Calculations on triclinic K2Au2SnS4 (space group #2) with r2SCAN+rVV10 yield a mean Bader charge on potassium atoms of 0.84 e, a mean Bader charge on gold atoms of 0.03 e, a mean Bader charge on tin atoms of 1.58 e and a mean Bader charge on sulfur atoms of -0.83 e.
Calculations on RbK2AsO4 (space group I-42m) with DFT-r2SCAN yield a mean Bader charge on rubidium atoms of 0.87 e, a mean Bader charge on potassium atoms of 0.85 e, a mean Bader charge on arsenic atoms of 2.75 e and a mean Bader charge on oxygen atoms of -1.33 e.
With DFT-r2SCAN, we obtain for hexagonal Mn2Ta9S6 (space group #189) a mean Bader charge on manganese atoms of -1.13 e, a mean Bader charge on tantalum atoms of 1.02 e and a mean Bader charge on sulfur atoms of -1.15 e.
Calculations on cubic ScMn3Rh4 (space group #229) with DFT-r2SCAN yield a mean Bader charge on scandium atoms of 1.57 e, a mean Bader charge on manganese atoms of 0.76 e and a mean Bader charge on rhodium atoms of -0.96 e.
With DFT-r2SCAN, we obtain for trigonal PON (space group #145) a mean Bader charge on phosphorus atoms of 3.81 e, a mean Bader charge on oxygen atoms of -1.61 e and a mean Bader charge on nitrogen atoms of -2.20 e.
Calculations on CeCo2P2 (space group I4/mmm) with DFT-r2SCAN yield a mean Bader charge on cerium atoms of 1.52 e, a mean Bader charge on cobalt atoms of 0.05 e and a mean Bader charge on phosphorus atoms of -0.81 e.
With DFT-r2SCAN, we obtain for orthorhombic YMgCu2 (space group #38) a mean Bader charge on yttrium atoms of 1.58 e, a mean Bader charge on magnesium atoms of 1.41 e and a mean Bader charge on copper atoms of -1.49 e.
With r2SCAN+rVV10, we obtain for monoclinic Cs5Re2N6 (space group #15) a mean Bader charge on cesium atoms of 0.80 e, a mean Bader charge on rhenium atoms of 2.03 e and a mean Bader charge on nitrogen atoms of -1.34 e.